Simulation summary

We ran DFT-HSE06 on ordered MgSe0.4Te0.6 (I-4m2) and found that its bulk modulus is 41 GPa.
When Zr2CB (P4mm) is calculated with SevenNet-l3i5 (machine-learned potential), the bulk modulus is 204 GPa.